When tricarbonyl(trimethylenemethane)ruthenium adsorbed on a full inhibitor layer of butanethiol (bound by BuSH → C4H9S* + H*; 4.4 per nm²) on unpassivated (010)-oriented NiSi (Pnma axes, with b the smallest lattice constant) (10 Pa gas pressure, 1.13 nm² cell) is calculated with transition-state theory on rev-vdW-DF2//r²SCAN+rVV10 (remark: not checked against measurements; the slab has a lower form; with estimated vibrations), the lg θeq for molecular adsorption at 250 °C, with no reactions considered is -9.8. We ran transition-state theory on optB88-vdW//r²SCAN+rVV10 on the reaction HfCp(NMe2)3 → C11H22HfN3* + H* (by C-H scission; HfCp(NMe2)3 = (cyclopentadienyl)tris(dimethylamido)hafnium) at a full inhibitor layer of butyltrihydroxysilane (bound by Si(nBu)(OH)3 → SiC4H11O3* + ½ H2; 5.4 per nm²), less one molecule per cell, on bare W(110) (1.48 nm² cell, gas at 10 Pa) (remark: not checked against measurements; from a constrained structure, not a true saddle; the reference layer relaxed to a lower form; with estimated vibrations) and found that its log10 of the rate constant from the adsorbed state in s⁻¹ at 250 °C is -51.1. We ran transition-state theory on rev-vdW-DF2//r²SCAN+rVV10 on H2 adsorbed on methylated amorphous SiO2 (a model of SiOCH), with 2.8 Si-CH3 and 1.4 OH per nm², carrying the product of O-H* + MoCp2H2 → O-MoH2(C5H5)* + CpH (1.45 nm² cell, gas at 10 Pa) (remark: not checked against measurements; one patch of a glass that a learned potential made; the slab may have a lower form) and found that its lg θeq for molecular adsorption at 250 °C, with no reactions considered is -9.2. We ran rev-vdW-DF2//r²SCAN+rVV10 on the reaction Zr(NMe2)4 → Zr(NMe2)3* + NMe2* (Zr(NMe2)4 = tetrakis(dimethylamido)zirconium) at a full inhibitor layer of acetylacetone (enol) (bound by Hacac + OH* → C5H7O2* + H2O; 3.0 per nm²) on hydroxylated m-ZrO2(-111) with 4.5 bridging OH/nm² (supercell area of 1.33 nm²) (remark: not checked against measurements; from a constrained structure, not a true saddle) and found that its transition-state energy relative to the separated reactants is 3.55 eV, its reaction barrier from the adsorbed state is 4.11 eV and its ΔETS = ETS(with inhibitor) − ETS(without inhibitor), best site on each surface is 4.60 eV. We ran transition-state theory on HSE06-D3(BJ)//r²SCAN+rVV10 on the reaction N-H* + MoOCl4 → N-MoOCl3* + HCl on Si(100)-(2×1), with one NH2 and one H on each dimer, and every NH2 on the same side of the row (1.18 nm² cell, gas at 10 Pa) (remark: r2SCAN+rVV10 missed its lab check on sticking probabilities; an electron probably moves on adsorption; the path was followed in a higher electronic state) and found that its Arrhenius activation energy referenced to the adsorbed state at 250 °C is 0.80 eV and its log10 of the rate constant from the adsorbed state in s⁻¹ at 250 °C is 3.7. We ran transition-state theory on r²SCAN+rVV10 on the reaction MoCl5 → MoCl4* + Cl* at a full inhibitor layer of (dimethylamino)trimethylsilane (bound by SiMe3(NMe2) → SiC5H14N* + ½ H2; 2.0 per nm²), less one molecule per cell, on Cu(100) (clean surface) (10 Pa gas pressure, 1.01 nm² cell) (remark: not checked against measurements; the product can fall back, so it assumes a further step that takes 1 s; with estimated vibrations) and found that its log10 of the net rate per site in s⁻¹ at 250 °C, for this reaction in the absence of competing ones is -1.8, its log10 of the net rate per site in s⁻¹ at 400 °C, for this reaction in the absence of competing ones is -1.3 and its log10 of the net rate per site in s⁻¹ at 550 °C, for this reaction in the absence of competing ones is -0.9. When a full inhibitor layer of (dimethylamino)trimethylsilane (bound by SiMe3(NMe2) + H* → SiC3H9* + C2H7N) on (-111) facet of monoclinic HfO2 bearing 2.3 terminal and 2.3 bridging hydroxyl (OH) groups per square nanometer (1.31 nm² supercell, coverage of 3.1 molecules/nm²) is calculated with HSE06-D3(BJ)//r²SCAN+rVV10 (remark: r2SCAN+rVV10 missed its lab check on layers' densities and losses), the mean ΔE_rxn per molecule is -1.16 eV. When the reaction Mo(cht)(CO)2* + H2 → MoH(CO)2(cht·H)* (with further changes of bonds) on amorphous Ta2O5 with 4.7 OH per nm², carrying the product of Mo(cht)(CO)3 → Mo(cht)(CO)2* + CO (1.27 nm² cell) is calculated with r²SCAN+rVV10 (remark: one patch of a glass that a learned potential made; other bonds change too; the slab has a lower form), the dTS(H–C) of the bond formed in the reaction is 1.58 Å, the dTS(Mo–H) of the bond formed in the reaction is 1.76 Å, the transition-state distance of the cleaved H-H bond is 1.08 Å and the lower bound on the imaginary frequency of the transition state is 1010 1/cm. When the reaction O-H* + MoO2Cl2 → O-MoO2Cl* + HCl at a full inhibitor layer of 3-hexyne (bound by hexyne + H* → C6H11*; 2.7 per nm²), less one molecule per cell, on amorphous WO3 with 4.1 OH/nm² (model of the native oxide on W) (10 Pa gas pressure, 1.46 nm² cell) is calculated with transition-state theory on HSE06-D3(BJ)//r²SCAN+rVV10 (remark: not checked against measurements; one patch of a glass that a learned potential made; the top may be a constrained point on the way into the layer; with estimated vibrations), the log10 of the net rate per site in s⁻¹ at 250 °C, for this reaction in the absence of competing ones is 0.3, the log10 of the net rate per site in s⁻¹ at 400 °C, for this reaction in the absence of competing ones is 0.1 and the log10 of the net rate per site in s⁻¹ at 550 °C, for this reaction in the absence of competing ones is 0.0. When MoO2Cl2 adsorbed on a full inhibitor layer of acetic acid (bound by AcOH → C2H3O2* + ½ H2; 5.2 per nm²) on bare cubic TaN(100), distorted (supercell area of 1.54 nm²) is calculated with optB88-vdW//r²SCAN+rVV10 (remark: not checked against measurements; the adsorbed precursor is ionized, so this holds only at about one per cell; the ideal slab's distortion is peculiar to this cell), the non-dissociative adsorption energy (negative if bound) is -1.03 eV. When bis(ethylcyclopentadienyl)ruthenium adsorbed on a full inhibitor layer of diethyl sulfide (bound by Et2S → C2H5S* + C2H5*; 2.2 per nm²), less one molecule per cell, on clean TiN(100) (supercell area of 1.78 nm²) is calculated with transition-state theory on optB88-vdW//r²SCAN+rVV10 (remark: not checked against measurements; with estimated vibrations), the Arrhenius desorption activation energy of the intact molecule at 250 °C is 1.22 eV, the log10 of the molecular desorption rate constant in s⁻¹ at 150 °C is 3.6, the log10 of the molecular desorption rate constant in s⁻¹ at 250 °C is 6.4 and the log10 of the molecular desorption rate constant in s⁻¹ at 350 °C is 8.3. We ran r²SCAN+rVV10 on the reaction O-H* + Mo(NtBu)2(NMe2)2 → O-Mo(NtBu)2(NMe2)* + HNMe2 (Mo(NtBu)2(NMe2)2 = bis(tert-butylimido)bis(dimethylamido)molybdenum) on OH-terminated disordered RuO2 layer on Ru(0001) at 3.8 OH/nm², modelling native ruthenium oxide (supercell area of 1.57 nm²) (remark: one patch of a glass that a learned potential made) and found that its Mo–O bond length of the newly formed bond in the product is 1.89 Å. We ran transition-state theory on HSE06-D3(BJ)//r²SCAN+rVV10 on the reaction Ru(tmm)(CO)3 → Ru(tmm)(CO)2* + CO (Ru(tmm)(CO)3 = tricarbonyl(trimethylenemethane)ruthenium) at a full inhibitor layer of aniline (bound by aniline → aniline*; 0.9 per nm²) on amorphous Al2O3 surface with 7.2 F atoms per nm² (10 Pa gas pressure, 1.11 nm² cell) (remark: not checked against measurements; an unconfirmed saddle; one patch of a glass that a learned potential made; the slab has a lower form; with estimated vibrations) and found that its log10 of the net rate per site in s⁻¹ at 150 °C, for this reaction in the absence of competing ones is -15.2, its log10 of the net rate per site in s⁻¹ at 250 °C, for this reaction in the absence of competing ones is -12.5 and its log10 of the net rate per site in s⁻¹ at 350 °C, for this reaction in the absence of competing ones is -10.6. We ran transition-state theory on r²SCAN+rVV10 on the reaction Ru(EtCp)2 → C14H17Ru* + H* (by C-H scission; Ru(EtCp)2 = bis(ethylcyclopentadienyl)ruthenium) at a full inhibitor layer of imidazole (bound by imidazole → C3H3N2* + ½ H2; 4.4 per nm²), less one molecule per cell, on Ru(0001) (clean surface) (10 Pa gas pressure, 1.57 nm² cell) (remark: not checked against measurements; with estimated vibrations) and found that its Arrhenius activation energy referenced to the adsorbed state at 250 °C is 0.30 eV, its log10(ν / s⁻¹) of the reaction out of the adsorbed state at 250 °C is 12.8, its log10 of the rate constant from the adsorbed state in s⁻¹ at 250 °C is 9.9 and its log10 of the reactive sticking probability at 250 °C is -0.1. When the reaction Ru(tmm)(CO)3 → C7H5O3Ru* + H* (by C-H scission, and then H2O leaves to the gas; Ru(tmm)(CO)3 = tricarbonyl(trimethylenemethane)ruthenium) at a full inhibitor layer of 3-hexyne (bound by hexyne + H* → C6H11*; 2.8 per nm²), less one molecule per cell, on native oxide of Co metal (wurtzite CoO(0001) model, 5.7 bridging OH groups per nm²) (10 Pa gas pressure, 1.40 nm² cell) is calculated with transition-state theory on r²SCAN+rVV10 (remark: not checked against measurements; from a constrained structure, not a true saddle; the highest top is that of the by-product's leaving; the true top may be higher; with estimated vibrations), the log10(ν / s⁻¹) of the reaction out of the adsorbed state at 250 °C is 12.9 and the log10 of the rate constant from the adsorbed state in s⁻¹ at 250 °C is -5.2. When the reaction C3H4F3S* → C3H4F3* + S* at a full inhibitor layer of CF3C2H4SH (bound by CF3C2H4SH → C3H4SF3* + ½ H2; 5.9 per nm²) on bare Mo(110) (1.54 nm² cell) is calculated with optB88-vdW//r²SCAN+rVV10 (remark: r2SCAN+rVV10 missed its lab check on layers' densities and losses; the products may lie far above their lowest places), the E_rxn, adsorbed final state is -0.16 eV. We ran rev-vdW-DF2//r²SCAN+rVV10 on the reaction Ru(tmm)(CO)3 → Ru(tmm)(CO)2* + CO (Ru(tmm)(CO)3 = tricarbonyl(trimethylenemethane)ruthenium) at a full inhibitor layer of ethanol (bound by EtOH + OH* → C2H5O* + H2O; 3.4 per nm²) on model native oxide of Mo: a-MoO3, 4.1 OH nm⁻² (supercell area of 1.46 nm²) (remark: not checked against measurements; a structure isn't fully relaxed; one patch of a glass that a learned potential made) and found that its reaction energy with the products still adsorbed, referenced to the separated reactants is 0.61 eV and its ΔE, separated reactants → separated products is 0.77 eV. When MoCl5 adsorbed on a full inhibitor layer of butanethiol (bound by BuSH → C4H9S* + ½ H2; 6.5 per nm²) on clean NiAl(110) (supercell area of 0.92 nm²) is calculated with r²SCAN+rVV10 (remark: not checked against measurements; the adsorbed precursor is ionized, so this holds only at about one per cell), the non-dissociative adsorption energy (negative if bound) is -1.27 eV. We ran HSE06-D3(BJ)//r²SCAN+rVV10 on H2 adsorbed on amorphous Si3N4 with 4.3 NH2 and 4.3 NH per nm², carrying the product of CoCp(CO)2 → Co(C5H5)(CO)* + CO (supercell area of 1.16 nm²) (remark: not checked against measurements; one patch of a glass that a learned potential made; the precursor's own reaction is doubtful; the slab has a lower form) and found that its non-dissociative adsorption energy (negative if bound) is -0.13 eV. When the reaction O-H* + Hf(NMe2)4 → O-Hf(NMe2)3* + HNMe2 (Hf(NMe2)4 = tetrakis(dimethylamido)hafnium) at a full inhibitor layer of aniline (bound by aniline + OH* → C6H6N* + H2O; 4.9 per nm²), less one molecule per cell, on OH-terminated wurtzite ZnO(0001) with a bridging hydroxyl density of 5.6 nm⁻² (supercell area of 1.44 nm²) is calculated with rev-vdW-DF2//r²SCAN+rVV10 (remark: not checked against measurements; from a constrained structure, not a true saddle; its electronic state is in doubt; the polar slab has an unscreened field), the transition-state energy relative to the separated reactants is 3.34 eV, the reaction barrier from the adsorbed state is 3.95 eV and the ΔETS = ETS(with inhibitor) − ETS(without inhibitor), best site on each surface is 5.84 eV. We ran transition-state theory on optB88-vdW//r²SCAN+rVV10 (no better than guessing on published processes) on the initial uptake of MoO2Cl2 with no inhibitor on bare Mo(110) versus chlorinated monoclinic HfO2(-111), with 2.3 terminal Cl and 6.9 bridging Cl per nm² (precursor pressure of 10 Pa) (remark: r2SCAN+rVV10 missed its lab check on sticking probabilities; first steps on ideal surfaces, not a film's selectivity; the limits are for a further step that takes 1 s or no time; this approach missed its lab check on selectivity; uptake on Mo(110) may be too high) and found that its lower limit of log10 of the uptake rate on Mo(110) over that on chlorinated HfO2 (250 °C) is 7.5, its lower limit of log10 of the uptake rate on Mo(110) over that on chlorinated HfO2 (400 °C) is 6.9, its lower limit of log10 of the uptake rate on Mo(110) over that on chlorinated HfO2 (550 °C) is 6.5, its upper limit of log10 of the uptake rate on Mo(110) over that on chlorinated HfO2 (250 °C) is 13.5, its upper limit of log10 of the uptake rate on Mo(110) over that on chlorinated HfO2 (400 °C) is 14.3 and its upper limit of log10 of the uptake rate on Mo(110) over that on chlorinated HfO2 (550 °C) is 14.8.